## Ir₂Y₃Zn (P4/mmm, tetragonal)
GGA-PBEsol results
remark: doubtful
electron-phonon coupling constant λ: 0.297

## F₂SeTeY₂ (C2/m, monoclinic), (010) in-plane biaxial strain of +1%, no out-of-plane cell relaxation
DD-RSH-CAM results
calculated band gap: 2.0 eV

## CLaMo₂Si₂ (P4/mmm, tetragonal)
r2SCAN+SOC results
density of states within about 0.2 eV of the Fermi level: 0.444 states/eV per atom

## CaCo₂Si₂ (I4/mmm, tetragonal), lattice parameters set to CaAg₂Si₂ values
HSE results
calculated band gap: 0.0 eV

## PbSeSnTe₃Zn₂ (Pm, monoclinic)
r2SCAN+rVV10 results
hole mass (harmonic mean over directions): 0.304 m_e

## AsHf₂Mg₂P₃ (Pm, monoclinic), at 6 GPa
r²SCAN results
remark: without LO-TO splitting
top optical phonon: 357 cm-1

## BGaAl3As5 (Imm2)
SevenNet-0 (machine-learned potential) results
shear modulus (Hill average): 31.21 GPa
Young's modulus (Hill average): 81.07 GPa
Poisson's ratio (Hill average): 0.299
Vickers hardness (empirical estimate): 4.713 GPa
longitudinal speed of sound in a polycrystal: 5.113 km/s
transverse speed of sound in a polycrystal: 2.739 km/s

## AsLiSr (P6₃/mmc, hexagonal)
GGA-PBEsol results
energy of formation: -1.0 eV/atom

## AuTe2S (Cm)
GGA-PBEsol results
lowest optical phonon at the zone centre (negative if imaginary): 55.91 cm⁻¹
electrons' mean free path at 300 K: 4.470 nm

## AuBaO₂ (P6₃/mmc, hexagonal), +3.38% [0001]/[112̄0] shear strain
DFT-LDA results
density of states within about 0.2 eV of the Fermi level: 1.510 states/eV per atom

## CdMg₂S₆Zn₃ (P3m1, trigonal)
GGA-PBEsol results
lowest optical phonon at the zone centre (negative if imaginary): 29.41 cm⁻¹
mean electronic relative permittivity: 5.380
long-wavelength refractive index (mean over directions): 2.320
birefringence (extraordinary less ordinary index): -0.001

## Ca₂CdF₂Se₂ (P4̄m2, tetragonal)
GGA-PBEsol results
mean electron mass: 0.26 m_e